compound, space group, method, result
Bi4MnS7, "C2/m, No. 12", r²SCAN+rVV10 shifted to the HSE06 gap, "long-wavelength refractive index 3.38; optical permittivity ε_opt 11.4; real part of the complex refractive index at 589 nm 4.09; Δn(λ → ∞) 0.356; birefringence at 589 nm 0.606; E_onset (direct absorption, α = 1/μm) 2.10 eV"
GeLuPd2, "Pnma, No. 62", r2SCAN, Lu 5d PDOS at EF (states/eV/Lu atom) 0.33; Lu 4f PDOS at EF (states/eV/Lu atom) 0.001; Pd 4d PDOS at EF (states/eV/Pd atom) 0.14; Ge 4s PDOS at EF (states/eV/Ge atom) 0.016; Ge 4p PDOS at EF (states/eV/Ge atom) 0.31